We ran PBE0-D3(BJ) on gaseous Bi(OSiMe3)3 and found that its Bi-O distance (centre to ligand) is 2.038 Å, its intrinsic atomic orbital charge on the central Bi is 1.52 e and its Bader charge on the central Bi is 1.88 e.